Calculated properties

r²SCAN ΔSCF on r²SCAN+rVV10 geometries run on clean m-ZrO₂(-111), surface Zr atom (bonded to 6 O, and to N of the adsorbate; 0.8 Å below the adsorbate-free surface's top heavy atom; one of 2 alike) beside intact adsorbed Hf(NEtMe)4, coverage = 0.75/nm2 (remark: its lab check passed, but had no case like this; its calibration, in a metal, may not carry over; less sure for a transition metal in a compound) finished: Zr 3d5/2 core-level binding energy (CLBE, from the surface's pre-adsorption vacuum level, aligned to one measured peak) = 186.43 eV